DFT results

Formula; Symmetry; Functional; Average volume per atom [Å³ per atom]
Au4Sn; I4/m; SOGGA; 18
RbVCl6; C2/m; r²SCAN; 29
CoNi5Al9; R3; GGA-PBEsol; 13
Ti6RuFe; I4/mmm; r²SCAN; 15
La4YAl3O12; P-1; r²SCAN; 12
Ta5Mo3; P4/mmm; r²SCAN; 17
Si2S3O; C2; revTPSS; 21
lithium borocarbide; P-6m2; HSEsol; 8